r2SCAN+rVV10 predicts that polar orthorhombic (Pca21) HfO2 with Al on 12.5% of the cation sites and Ta on 12.5% of the cation sites (stress-free, one Hf24Al4Ta4O64 SQS, homogeneous ferroelectric reversal, oxygen shifting across the cation planes via the Pbcm phase) has an anion switching displacement relative to the cations (mean) of 0.835 Å and a Z* of an anion averaged over its travel of -2.03 e.

rev-vdW-DF2 gives an ordered monolayer of the aminosilane C15H35NOSi (O-H* + R-SiMe2(NMe2) → O-SiMe2R* + HNMe2, R = 11-hydroxyundecyl) on α-quartz SiO2(0001) with a surface concentration of geminal silanols of 9.7 × 10¹⁴ cm⁻² (areal density 1.95 nm⁻², 2-molecule supercell) a n(gauche) for the tail bonds of 0 per cell, an average number of bonds to the surface of 1 per molecule and an average distance from the adsorbate's Si to the surface O atoms it is bonded to of 1.70 Å.

ωB97M-V//ωB97X-D3(BJ) predicts that gaseous COBr2 (name: carbonyl bromide) has a proportion of Br 4p character in the extra electron's orbital in the optimised anion structure of 74 %, a proportion of C 2s character in the extra electron's orbital in the optimised anion structure of 16 %, a proportion of C 2p character in the extra electron's orbital in the optimised anion structure of 6 % and a r.m.s. radius of the attached electron's orbital in the geometry-optimised anion of 2.0 Å.

scalar-relativistic r2SCAN predicts that a neutral Cu atom interacting with a neutral As atom in vacuum (lowest-energy state found, μ > 0 for As(δ+) polarity) has an electric dipole moment at an internuclear distance of 0.6 Å of 1.80 D, an electric dipole moment at an internuclear distance of 0.7 Å of 1.05 D, an electric dipole moment at an internuclear distance of 0.8 Å of -0.28 D, an electric dipole moment at an internuclear distance of 0.9 Å of -1.62 D, an electric dipole moment at an internuclear distance of 1 Å of 0.28 D and an electric dipole moment at an internuclear distance of 1.1 Å of -0.20 D.

B2GP-PLYP-D3(BJ)//ωB97X-D3(BJ) gives the gas-phase ion-pair formation e⁻ + SnMe(OH)3 → Sn(OH)3⁻ + CH3⁺ + e⁻ (remark: not checked against measurements) a 0 K thermochemical threshold energy of 9.64 eV.

r2SCAN gives substitutional zinc on an tungsten site in a-WN (unweighted average over sites) (remark: not checked against measurements; a learned potential made the glass; only 1 site gave a value; sites were chosen for an easy hop of the host's atom) a vacancy exchange barrier with a neighboring W vacancy of 0.07 eV.

r2SCAN on r2SCAN+rVV10 geometries gives an F atom (in CF; bonded to C) of reacted CF2 (split into CF (on Al) and F (on Al)) on bare Al(111) (coverage 0.91 per nm²) (remark: other products may be lower) an initial-state Bader charge of F (no core hole) of -0.65 e, a Bader charge on core-ionised F, counting the hole's positive charge of 0.01 e and an adsorbate's uptake of Bader electrons in response to core ionisation (overstates the charge transfer) of 0.74.

r2SCAN-D4//PBE0-D3(BJ) predicts that the gas-phase reaction Y(NEt2)3 + NH3 → Y(NH2)(NEt2)2 + HNEt2 (remark: not checked against measurements; the saddle lies below the separated products; the reactants first form a complex; the barrier from the reactants' complex may be much higher) has a one-step barrier height in enthalpy at 298 K with respect to the free reactants of -58.3 kJ mol⁻¹.

RPBE//rev-vdW-DF2 gives the CH3C(C)NH2 adsorbate on Rh(111) (remark: the same calculation in rev-vdW-DF2 missed its lab check) a ΔEf (vs. CH4(g), NH3(g), H2(g)) of 3.55 eV.

rev-vdW-DF2 gives the TS geometry for migration of atomic hydrogen into the IrAl(110) surface terminated by both Al and Ir (H areal density 2.0 × 10¹⁴ cm⁻², lowest-energy subsurface site no deeper than 2.15 Å ↔ lowest-energy site at 2.15–4.3 Å depth) a z(H) − z(top atoms of clean surface) of -2.36 Å, a H–Ir NN distance of 1.65 Å, a H–Al NN distance of 1.79 Å and an atoms-in-molecules (AIM) charge of hydrogen of -0.37 e.

r2SCAN predicts that an O atom (bonded to 4 Zn; 3.16 Å from the defect) at an O vacancy (charge +2; the missing O was bonded to 1 Ga and 2 Zn; nearest metals Zn at 2.3 Å, Zn at 2.6 Å, Zn at 2.7 Å, Zn at 2.7 Å and Ga at 3.1 Å) in amorphous Ga-Zn oxide (Ga:Zn = 1:5) (remark: not checked against measurements; a learned potential made the glass; includes a lasting rearrangement of the glass; without the cell's charged background, about 0.2 eV higher per unit of positive charge; with the core hole its sign may differ) has an O 1s XPS binding energy shift (initial-state approximation) referenced to the mean of all O sites in the defect-free film of 0.10 eV and an O 1s BE shift (initial state only, same atom, defective minus pristine) of 0.36 eV.

r2SCAN+rVV10 gives TiN(111), with a full layer of NH in the places of the next N (remark: an idealized termination) a work function Φ of 2.51 eV.

LDA gives the P42/nmc polymorph of ZrO2 with an overall cation-site La occupancy of 6.25%, a compensating O-site vacancy fraction of 1.56% and the dopants ordered to fill contiguous cation planes one at a time, perpendicular to the polar polymorph's c axis (no external stress, supercell composition Zr30La2O63) (remark: not checked against measurements) a minimum pseudocubic lattice parameter of 5.068 Å, an intermediate pseudocubic lattice parameter of 5.078 Å and a largest of the three pseudocubic cell lengths of 5.111 Å.

r2SCAN+rVV10 gives O2 on (2×1) Si0.5Ge0.5(100) with the dimer dangling bonds saturated by chlorine, one Cl per dimer atom (adsorbed as the whole molecule, 0.82 per square nanometre) (remark: one random arrangement of the alloy; at best metastable, as a reacted form is lower in r2SCAN+rVV10; a bond of the surface opens) a shortest O(adsorbate)-Si(surface) bond length of 1.67 Å and a largest O-O bond length change upon adsorption of 0.302 Å.

r2SCAN predicts that an O vacancy with added H near the interface of HfO2/SiO2 on Si0.75Ge0.25(001) strained to Si (a-SiO2 region, distance d = 0.1 Å from interface 1, SiO2 on the top Si0.75Ge0.25(001) face) (remark: one site in one model; not checked against measurements) has an energy change upon passivation, with atoms supplied by or released as H2 molecules and the Fermi energy at the center of the Si0.75Ge0.25 bandgap (negative when exothermic) of 0.74 eV.

B2GP-PLYP-D3(BJ)//ωB97X-D3(BJ) gives the gas-phase dissociation SiH2(NHtBu)2 → SiH(NHtBu)2 + H (remark: not checked against measurements) a bond strength (BDE, 0 K) of 3.89 eV.